rev-vdW-DF2 run on Hf(CH3)Cp adsorbed on Si-terminated HfSi(210) (axes b < c < a) finished: smallest bond length between Hf of the adsorbate and Si of the surface = 2.57 Å, shortest bond from adsorbate Hf to surface Hf = 3.07 Å, smallest bond length between C of the adsorbate and Hf of the surface = 2.50 Å, smallest bond length between H of the adsorbate and Hf of the surface = 2.25 Å, maximum Hf–C bond distance in the adsorbate = 2.52 Å, longest C–C bond in the adsorbed species = 1.43 Å